First-principles data

Formula; Symmetry; System; lab value; Theory; Computed band gap [eV]
Al5As4Sb(100) slab; I-4m2, No. 119; t_film = 8.2 Å; -; PBEsol; 0.68
In4GaP5; R3m; -; Ga0.2In0.8P (alloy, F-43m): band gap 1.54 eV (single crystal, 300 K, direct, absorption); PBE; 0.37
O2Sn; -; thin film exposing the (100) face, about 12 Å thick, with selenium in place of the outermost oxygen; -; HSE06; 0.00
PtHg2GaPb2; R-3m; -; -; PBE; 0.00